Calculated properties

gas-phase reaction of Ti(N(CH3)2)4 with SiH2Cl2 to form Ti(N(CH3)2)3(SiHCl2) and HN(CH3)2 / ωB97X-D3(BJ) / distance between the Ti and N atoms of the reacting bond in the first reactant: 1.90 Å / MBO of the reacting Ti–N bond in reactant 1: 0.96 / Ti partial charge in the first reactant (Hirshfeld scheme): 0.51 e / length of the reacting H–Si bond in the second reactant: 1.47 Å / H–Si Mayer bond order in the second reactant (reacting bond): 0.94
amorphous Ga-Zn oxide (Ga:Zn = 1:5), O atom (bonded to 4 Zn at 1.94 to 2.03 Å), defect-free, quenched sample 3 / DFT (r2SCAN) (remark: such values missed their lab check; a learned potential made the glass) / ¹⁷O quadrupolar coupling constant C_Q: 1.98 MHz / asymmetry parameter of the nuclear quadrupole interaction: 0.78
aqueous cleavage of the Si-H bond of Si-H on the dimer of a nine-atom cage cut from Si(100) and capped with H (a cluster model of silicon) by F⁻ with NH4⁺, 3 extra waters included explicitly, relative to the preassociated etchant at 1 M, direct path without adduct, other than the lowest found / ωB97M-V/C-PCM//B3LYP-D4 (remark: this method missed its lab check) / ΔG‡ at 25 °C (maximum rise in G from the reactants or any prior minimum): 132.9 kJ mol⁻¹
CF2 adsorbed on bare InAs(110), coverage 0.64 per nm², intact / rev-vdW-DF2//r2SCAN+rVV10 (remark: the same calculation in r2SCAN+rVV10 missed its lab check; a bond of the surface opens) / adsorption energy, defined as E(adsorbate/surface) − E(surface) − E(free adsorbate): -1.03 eV
oxidative addition PtCl2(CO)(g) + PH3(g) → PtH(PH2)Cl2(CO)(g) / transition-state theory with Eckart tunneling on PBE0-D3(BJ)//ωB97X-D3(BJ) (remark: the same calculation in ωB97M-V missed its lab check on rates; in ωB97M-V at 300 °C it's limited by collisions, so only an upper bound; overstated, as the saddle lies below the reactants; may be far slower at low pressure; the pair may be trapped as a complex) / log₁₀ of the second-order rate constant (cm³ molecule⁻¹ s⁻¹) in the infinite-pressure limit at 100 °C: -9.4 / log₁₀ of the second-order rate constant (cm³ molecule⁻¹ s⁻¹) in the infinite-pressure limit at 200 °C: -9.3 / log₁₀ of the second-order rate constant (cm³ molecule⁻¹ s⁻¹) in the infinite-pressure limit at 300 °C: -9.3 / log₁₀ of the second-order rate constant (cm³ molecule⁻¹ s⁻¹) in the infinite-pressure limit at 400 °C: -9.3
non-crystalline Ga-Zn oxide of metal composition Ga:Zn = 1:2, O atom (bonded to 1 Ga and 3 Zn; 3.18 Å from the defect) at an O vacancy with one H 3.9 Å away (charge -1; as H on metal; the missing O was bonded to 4 Zn; the metals nearest to the vacant site are Zn at 1.6 Å, Zn at 1.8 Å, Zn at 1.9 Å, Zn at 2.1 Å and Zn at 2.9 Å) / DFT (r2SCAN) (remark: not checked against measurements; a learned potential made the glass; it may ionize in a larger cell; metals trap two of the electrons, and in HSE06 such forms are almost never as stable as charge +1; without the cell's charged background, about 0.2 eV higher per unit of positive charge; with the core hole its sign may differ) / initial-state O 1s binding energy relative to the average for oxygen in the defect-free film: -0.42 eV / ΔEB(O 1s, initial state) with respect to the same site in the defect-free cell: -0.15 eV
monoclinic HfO2, C_O–Vac_O pair, at O sites with 4 Hf neighbors (average 2.20 Å) and 3 Hf neighbors (average 2.08 Å), spin moment 0 μB in the +2 charge state and 1 μB in the +1 charge state, with the +2 charge state in a metastable structure / DFT (r2SCAN) (remark: one charge is never the lowest (negative U); a lower electronic state was found; such energies were too low in their lab check) / vertical emission energy for radiative capture of an electron by the defect in charge state +2: 0.42 eV
amorphous In-Ga-Zn oxide (In:Ga:Zn = 1:3:6), O atom (of those within 4 Å) whose 1s level changes most at an O vacancy (charge 0) / r2SCAN with a full core hole (remark: such values missed their lab check; a learned potential made the glass; some sites may ionize in a larger cell; some sites include a lasting rearrangement of the glass) / mean O K-edge absorption onset over 33 sites (cross-section threshold 0.25 Mb, 1 eV broadening, calibrated to the measured ZnO peak): 531.91 eV / lower end of the range of oxygen K-edge onsets across 33 sites (defined at 0.25 Mb, 1 eV spectral broadening, energy axis calibrated with the measured ZnO peak): 530.66 eV / onset energy E_onset of the O K absorption edge at 0.25 Mb (largest of 33 site values, 1 eV broadening, calibrated against the measured ZnO peak): 532.98 eV / 1σ spread in the O K-edge onset energy across 33 sites: 0.53 eV / O K-edge absorption onset averaged over the 3 sites bonded to 1 Ga and 2 Zn (0.25 Mb threshold, 1 eV broadening, calibrated to the measured ZnO peak): 532.09 eV
pristine TiN(100), Si atom (in Br3Si; bonded to 3 Br, and to Ti of the surface) of reacted SiBr4 (split into Br3Si (on Ti) and Br (on Ti)), coverage 0.86 × 10¹⁴ cm⁻² / PBEsol ΔSCF on r2SCAN+rVV10 geometries (remark: its lab check passed, but had no case like this; other products may be lower) / BE(Si 2p3/2) relative to the Fermi edge with single-line experimental calibration: 101.60 eV
diamond cubic Si, Cu_i center, charge 0, spin 1/2, about Td symmetry, nucleus: Si with 4 Si at 2.36 to 2.39 Å and 1 Cu at 2.42 Å, 2.42 Å from the atom with the most spin, mean of 4 alike / r2SCAN on HSE06 geometries (remark: probably depends on the cell's size; the isotropic part lacks core polarization) / ²⁹Si Fermi contact term: -27.6 MHz / anisotropic part b of the silicon-29 hyperfine interaction (where A∥ = a + 2b): 0.47 MHz
the reaction CH2CHCH* → CHCHCH* + H* on Ir(100) / optB88-vdW//rev-vdW-DF2 (remark: the same calculation in rev-vdW-DF2 missed its lab check) / activation energy (Ea) relative to the adsorbed reactant state: 0.10 eV
pristine GaP(110) surface, etch step (*P)2(*PH)GaCl → the surface without it + GaCl(g) (GaCl leaving; once the site has reacted with 1 HCl), lateral cell area of 1.25 nm² / rev-vdW-DF2//r2SCAN+rVV10 (remark: not checked against measurements; a spin crossing wasn't calculated; a structure isn't fully relaxed; it's only for a move to another site; its electronic state is in doubt; the saddle may be that of another motion) / activation energy: 2.69 eV / backward barrier from the adsorbed product state: 1.14 eV
bare InP(110), etch step HF(g) → F (on 1 In) + H (on 1 P) (HF splitting its H-F bond, starting over In and P), 1.47 nm² cell / r2SCAN+rVV10 (remark: not checked against measurements) / binding energy of the reactant to the surface (negative if bound): -0.68 eV / ΔE_rxn from isolated reactants to product: -0.77 eV / energy of the same dissociation from the separated reactants to its lowest product found, which may be bonded otherwise than in the equation: -0.93 eV
gaseous TiF(OH)2, name: fluorodihydroxotitanium / binary-encounter-Bethe (BEB) theory on G0W0 levels//ωB97X-D3(BJ) (remark: not checked against measurements) / electron collisional ionisation rate coefficient in a Maxwellian plasma with kT_e = 2 eV: 1.7e-16 m³/s / electron collisional ionisation rate coefficient in a Maxwellian plasma with kT_e = 3 eV: 1.4e-15 m³/s / electron collisional ionisation rate coefficient in a Maxwellian plasma with kT_e = 5 eV: 9.6e-15 m³/s / electron collisional ionisation rate coefficient in a Maxwellian plasma with kT_e = 10 eV: 5.3e-14 m³/s
a-Ga2O3, Ga atom (bonded to 4 O; 3.96 Å from the defect) at an O vacancy (charge 0; the missing O was bonded to 4 Ga; nearest metals Ga at 1.2 Å, Ga at 1.7 Å, Ga at 2.2 Å, Ga at 2.5 Å and Ga at 3.5 Å) / DFT (r2SCAN) (remark: not checked against measurements; a learned potential made the glass; with the core hole its sign may differ) / initial-state Ga 1s binding energy relative to the average for gallium in the defect-free film: 0.37 eV / ΔEB(Ga 1s, initial state) with respect to the same site in the defect-free cell: -0.01 eV
CH3CH2OH* → CH3CH2O* + H* step on the (0001) facet of Ru precovered with 1.3 hfac per nm², 1.59 nm² cell, hfac: hexafluoroacetylacetonate / r2SCAN+rVV10//rev-vdW-DF2 (remark: not checked against measurements) / reaction energy for separately adsorbed reactants and products: -0.51 eV